Formula  Symmetry  Case  Functional  Remark  Work function Φ [eV]
VPt5Ni6(001) surface  Immm  5.6 Å thin film  r2SCAN  doubtful  5.12